DFT results

IrO2 in P42/mnm was studied in PBEsol, where its N(E) within ~0.2 eV of EF equals 0.468 states/eV per atom, its G_Hill equals 104.8 GPa, its aggregate Young's modulus Y (VRH) equals 281.5 GPa, its elastic modulus C11 equals 334.4 GPa, its elastic modulus C12 equals 280.5 GPa and its elastic modulus C13 equals 217.2 GPa.
VPdPtSi in Pmc21, No. 26 was studied in PBE, where its N(E) within ~0.2 eV of EF equals 0.815 states/eV per atom, its spin polarization ratio near the Fermi energy equals 29.54 % and its largest atomic spin magnetic moment equals 1.076 Bohr magnetons.
A freestanding sheet of CuSnO2 (uniaxial strain εyy = +3%, y in-plane and ⊥ shortest lattice vector) was studied in PBEsol (remark: doubtful), where its N(E) within ~0.2 eV of EF equals 0.291 states/eV per atom.
SnPtLu in P-62m, No. 189 (+1% biaxial strain parallel to (0001)) was studied in SCAN, where its N(E) within ~0.2 eV of EF equals 0.308 states/eV per atom.